crystal; symmetry; case; theory; remark; result
outward C diffusion at stepped Rh(211); -; 1.4 C atoms/nm², from its most stable site up to 2.15 Å deep to that on the surface; RPBE + harmonic transition-state theory on rescaled rev-vdW-DF2 geometries and vibrations; the same calculation in rev-vdW-DF2 missed its lab check; "log₁₀ rate constant (s⁻¹) at 200 °C 5.1; log₁₀ rate constant (s⁻¹) at 300 °C 6.4; log₁₀ rate constant (s⁻¹) at 400 °C 7.4"
InAl₇N₈; Cm, #8; Pd interstitial defect, an ordered alloy; DFT (r2SCAN); "the spin is unsure; a lower state may be missing"; "local magnetic moment on the Pd atom in charge state +2, within its PAW sphere 0.91 μB; local magnetic moment on the Pd atom in charge state +1, within its PAW sphere 0.48 μB"